SiF2* dissociation to SiF* + F* on the CoSi(100) surface exposing both Co and Si / harmonic transition-state theory on r2SCAN+rVV10//rev-vdW-DF2 (remark: the same calculation in rev-vdW-DF2 missed its lab check on barriers; the slab's lower magnetic state isn't used) / log10 of the forward rate coefficient in s⁻¹ at 200 °C: 5.3 / log10 of the forward rate coefficient in s⁻¹ at 300 °C: 6.4 / log10 of the forward rate coefficient in s⁻¹ at 400 °C: 7.2 / log₁₀(k_−1/s⁻¹), reverse step, per site with θ = 1 for each reacting adsorbate, T = 300 °C: 10.7 / log10 of the reactive uptake coefficient per gas-surface collision at T = 300 °C: 0.0
tetragonal titanium trialuminide (I4/mmm, #139), one O atom captured by the Ti monovacancy, 3 Al and 1 Ti around the O atom, energy to form the vacancy counted, O2 gas as the O source, removed Ti placed in a pure Ti reservoir / r2SCAN+rVV10 on rescaled r2SCAN geometries (remark: not checked against measurements) / dissolution energy neglecting zero-point vibrations: -0.64 eV / E_sol incl. r2SCAN ZPE: -0.61 eV
β-silicon nitride, Na substitutional on Si / HSE (remark: this charge state isn't settled) / closest sodium–nitrogen distance, charge state -2: 2.20 angstrom / Na off-site displacement, q = -2: 1.99 angstrom / closest sodium–nitrogen distance, charge state -3: 2.05 angstrom / Na off-site displacement, q = -3: 0.14 angstrom
2H-tungsten diselenide, H-H pair (H(i)–H(i)), 2H polytype, at the measured lattice, charge 0, Ci but nearly C2h symmetry, local vibrational mode: the 2nd highest of 5, mainly a rattling of the whole H2 molecule / RPBE / harmonic frequency: 699 cm^-1
(0001) surface of ruthenium with all fcc hollow sites occupied by hydrogen atoms, reaction HfCp(NMe2)3 → C11H22HfN3* + H* (by C-H scission; HfCp(NMe2)3 = (cyclopentadienyl)tris(dimethylamido)hafnium), lateral cell area: 1.01 nm² / optB88-vdW//r2SCAN+rVV10 (remark: r2SCAN+rVV10 missed its lab check on barriers; a lower, reacted state exists) / barrier height measured from the adsorbed state: 1.31 eV
amorphous In-Zn oxide (In:Zn = 2:1), O atom (neighbours In at 2.17 Å (which has 6 O), In at 2.20 Å (3 O), In at 2.23 Å (6 O), In at 2.34 Å (6 O); 3.5 Å from the defect) at an O vacancy (charge 0; the missing O was bonded to 3 In; nearest metals In at 1.7 Å, In at 1.8 Å, In at 2.8 Å, In at 3.3 Å and In at 3.7 Å) / HSE06 ΔSCF on r2SCAN geometries (remark: not checked against measurements; a learned potential made the glass) / XPS chemical shift ΔEb of the O 1s level relative to its mean in the defect-free film: -0.34 eV
non-crystalline SiO2 with 4.1 surface OH groups per square nanometer, reaction O-H* + TaCl5 → O-TaCl4* + HCl, 1.45 nm² slab cell, gas phase at 10 Pa / transition-state theory on ωB97M-V//r2SCAN+rVV10 (remark: r2SCAN+rVV10 missed its lab check on sticking probabilities; a lower path may exist; one patch of a glass that a learned potential made; the saddle may be that of another motion; the slab has a lower form) / log10 of the net turnover frequency in s⁻¹ at 150 °C, neglecting competing reactions: 4.1 / log10 of the net turnover frequency in s⁻¹ at 250 °C, neglecting competing reactions: 4.1 / log10 of the net turnover frequency in s⁻¹ at 350 °C, neglecting competing reactions: 4.0 / log10 of the net turnover frequency in s⁻¹ at 450 °C, neglecting competing reactions: 3.9
gas-phase reaction AlH(CH3)I → AlH(CH3) + I / RPBE//PBE0-D3(BJ) (remark: not checked against measurements) / reaction enthalpy at 298 K: 320.8 kJ mol⁻¹
thermal ALD growth of Rh on the (111) face of rhodium by successive exposures to (η5-cyclopentadienyl)bis(η2-ethene)rhodium, O2 and H2, doses: 10 Pa for 2 s then 100 Pa for 10 s then 100 Pa for 10 s, with 5 s purges / a mean-field microkinetic model on optB88-vdW//rev-vdW-DF2 (worse than guessing on published processes) (remark: this model missed its lab check; the model has no sink for the precursor's carbon, so any that stays limits growth) / ALD window start temperature (temperature scan 50 to 400 °C): 100 °C
tellurium–xenon neutral-atom pair in isolation, spin treatment: unrestricted, state: lowest found / scalar-relativistic LDA (remark: unlike r2SCAN's) / Nα − Nβ at R = 0.6 Å: 2 / Nα − Nβ at R = 0.9 Å: 2
cubic nickel monoaluminide (Pm-3m, #221), Ar at an interstitial site, ground-state configuration, 4 Ni and 2 Al around Ar, gaseous Ar as reservoir / r²SCAN (remark: not checked against measurements; the small cell strains the interstitial, raising its energy) / dissolution energy neglecting zero-point vibrations: 11.81 eV / E_sol (with ZPE): 11.86 eV
non-crystalline HfO2 carrying 6.7 OH per nm² of surface, F atom (bonded to 2 Hf of the surface) of reacted F2 (split into 2 × F (on Hf)), coverage 0.84 × 10¹⁴ cm⁻² / r2SCAN on r2SCAN+rVV10 geometries (remark: one small patch, and a learned potential made the glass; other products may be lower) / ground-state Bader charge of F: -0.77 e / final-state partial charge on F from Bader analysis, including the charge of the core hole: -0.02 e / Bader electrons gained by the adsorbate upon core-hole creation (overestimates the charge transfer): 0.25
gas-phase EI fragmentation pathway TaCl4(NC4H8) + e⁻ → TaCl3(NC4H8) + Cl⁺ + 2e⁻, ligand: pyrrolidino / B2GP-PLYP-D3(BJ)//ωB97X-D3(BJ) (remark: not checked against measurements) / thermodynamic threshold (T = 0 K): 16.92 eV
C adlayer on the Ni(111) surface, simulation cell of 0.85 nm² in the surface plane / RPBE//rev-vdW-DF2 (remark: not checked against measurements; the surface itself rearranges) / ΔEf per adsorbate at 9.4 nm^-2 vs. CH4(g) and H2(g), mean: 2.04 eV
amorphous In-Ga-Zn oxide (In:Ga:Zn = 10:1:1), In atom (with a share of the trapped electrons; neighbours O at 2.03, 2.15, 2.16 and 2.29 Å; nearest metal In at 3.01 Å; 1.93 Å from the defect) at an O vacancy (charge 0; the missing O was bonded to 4 In; nearest metals In at 1.9 Å, In at 2.1 Å, In at 2.3 Å, In at 2.3 Å and In at 3.4 Å) / HSE06 ΔSCF on r2SCAN geometries (remark: not checked against measurements; a learned potential made the glass) / XPS chemical shift ΔEb of the In 3d level relative to its mean in the defect-free film: -0.40 eV
an adlayer of NH3 on Pt(111), 1.29 nm² cell / rev-vdW-DF2 (remark: at best metastable in rev-vdW-DF2) / mean energy of adsorption per adsorbed species at 6.2 nm⁻² (more negative = stronger binding, zero = unbound): -0.56 eV